vdW-DF3-opt1 run on Ge₄Sn₃Si₃C₆ (space group Cm) finished: density of states within about 0.4 eV of the Fermi energy = 0.107 states/eV per atom
GGA-PBEsol run on RhCo2Al4 (space group R-3m), neutral Co vacancy, 28-atom cell finished: density of states within about 0.4 eV of the Fermi energy = 0.501 states/eV per atom
r²SCAN run on Sr₂CN₂F₂ (space group P3̄m1), (112̄0) slab, 4.0 Å thick finished: E_vac − E_VBM = 4.70 eV
LDA run on CoPd, (0001) film, thickness ≈ 8 Å, indexed as {111} in the underlying cubic cell finished: electron work function = 5.39 eV
HSE run on Cd₃HgS₂Se₂ (space group R3m), (112̄0) slab, 10.5 Å thick finished: conduction band minimum below the vacuum level = 4.33 eV
r2SCAN+SOC run on SrAuCuGe₂ (space group I4̄m2), tin on the germanium site, site fraction 1/10 (remark: doubtful: it includes the strain energy of another functional's geometry) finished: substitution energy = 0.04 eV
TASK run on CuGaW₂O₈ (space group C2/c), tin on the gallium site, site fraction 1/4 finished: calculated largest eigenvalue gap in the neighborhood of the Fermi level = 0.857 eV, calculated energy of the lowest unoccupied state relative to the highest occupied state = 0.000 eV
HISS run on RuCu₃Zn₄ (space group P4/mmm), neutral antisite ruthenium on the zinc sublattice, cell size N_atoms = 32 finished: density of states within about 0.4 eV of the Fermi energy = 0.260 states/eV per atom
GGA-PBEsol run on Fe4Pt4Ni5 (space group P-1), Co substituting for Ni (next to 4 Fe and 8 Ni), 1 in 10 finished: a-axis lattice constant = 3.671 Å, lattice parameter b = 6.859 Å, c = 6.860 Å, average nearest-neighbor distance at the 12-coordinate dopant site = 2.502 Å, per-atom volume change ΔV/V_0 = -0.070 %
rVV10 run on Bi₃Se₄ (space group R3̄m), calcium on the bismuth site (site 2 of 2), site fraction 1/12 finished: substitution energy = -3.39 eV
r2SCAN+rVV10 run on SnPtSe₄ (space group P3̄m1), gallium on the tin site, site fraction 1/4 finished: substitution energy = 0.10 eV
r²SCAN run on MgZn4 (space group C2/m), neutral Mg vacancy, 30-atom cell finished: density of states within about 0.4 eV of the Fermi energy = 0.306 states/eV per atom
LDA run on H2V2O5 (space group C2/m) finished: net magnetization = 0.22 μB per atom
GGA-PBEsol run on SrCa₃Pt (space group Pm3̄m), neutral antisite strontium on the calcium sublattice, cell size N_atoms = 40 finished: density of states within about 0.4 eV of the Fermi energy = 0.668 states/eV per atom
LDA run on FeCoPBr (space group Pmm2), sheet, layer count 4 finished: density of states within about 0.2 eV of the Fermi energy = 0.699 states/eV per atom
LDA run on Sn₂Nb₂O₇ (space group C2/m), gallium on the tin site, doped with 25% gallium (remark: doubtful: differences from other cells or methods may come from unequal k-meshes, smearings or other settings) finished: maximum local spin moment = 0.357 μ_B
GGA-PBEsol run on lead metastannate (space group C2/m), (110) slab, 12.7 Å thick finished: E_vac − E_VBM = 5.43 eV
r²SCAN run on TiV₂Si₆ (space group C222) finished: density of states within about 0.2 eV of the Fermi energy = 0.312 states/eV per atom
SOGGA run on YPdGa (space group Pnma), (001) slab, 15.0 Å thick finished: calculated E_g = 0.00 eV
r2SCAN+SOC run on Ca₈As₅S (space group I4̄) finished: density of states within about 0.4 eV of the Fermi energy = 0.460 states/eV per atom
r²SCAN run on TiAu₂ (space group I4/mmm), rhodium on the gold site, site fraction 1/18 finished: a-axis lattice constant = 3.423 Å, c = 8.558 Å, average nearest-neighbor distance at the 10-coordinate dopant site = 2.780 Å, per-atom volume change ΔV/V_0 = -0.916 %
r²SCAN run on RhCuSe₄ (space group P2/m), (100) slab, 4.8 Å thick finished: mean nearest-neighbour distance = 2.429 Å, slab thickness between the outermost nuclei = 2.672 Å, minimum distance between any two atoms = 2.405 Å
PET-MAD-S 1.6 (machine-learned potential) run on CaScAuTe₃ (space group P2₁/m), (010) slab, 10.3 Å thick finished: specific surface energy = 0.58 J/m^2
r²SCAN run on YGaN2 (space group P3m1), (11-20) surface, 7.0 Å film finished: E_vac − E_VBM = 3.75 eV
r2SCAN+D3(BJ)+SOC run on CaPtP (space group P6̄m2) (remark: doubtful: it includes the strain energy of another functional's geometry) finished: formation enthalpy = -1.25 eV atom⁻¹
r²SCAN run on HfMoO₄ (space group I4₁/amd), (110) slab, 7.0 Å thick (remark: doubtful: two programs disagree under PBEsol) finished: specific surface energy = 1.52 J/m^2
r2SCAN+SOC run on Mn₂Rh₃Si (space group Cmmm), (010) slab, 6.3 Å thick (remark: doubtful: it includes the strain energy of another functional's geometry) finished: specific surface energy = 1.89 J/m^2
HISS run on calcium hexafluorotitanate (space group Fm3̄m), (001) slab, 4.1 Å thick finished: calculated E_g = 7.90 eV
r2SCAN+rVV10+SOC run on HfZr4TiN6 (space group P3m1), Sn substituting for Zr (site 1 of 4), 1 in 16 finished: density of states within about 0.4 eV of the Fermi energy = 0.347 states/eV per atom
LDA run on CaIr₂Zn₄ (space group I4/mmm), (101) slab, 12.3 Å thick (remark: doubtful: it includes the strain energy of another functional's geometry) finished: specific surface energy = 2.22 J/m^2
HSE run on Ca3InN3 (space group Cmcm), (001) surface, 5.0 Å film finished: conduction band minimum below the vacuum level = 2.68 eV
vdW-DF3-opt2 run on MgHf4InC2 (space group P-6m2), Hg substituting for In, 1 in 4 (remark: doubtful: it includes the strain energy of another functional's geometry) finished: substitution energy = 0.34 eV